According to r2SCAN+rVV10, the reaction Sn-O + HCl → Sn-Cl + H-O of one molecule with one Sn-O bond in SnO2 glass (before exposure to the molecule, at a single typical 2.07 Å bond, target Sn 5-fold coordinated by O, leaving O 3-fold by Sn at 113° and 128° to the bond) (remark: a learned potential made the glass) has a q_Bader(attacked Sn) of 2.54 e and a net atomic charge of the leaving O from Bader analysis of -1.28 e.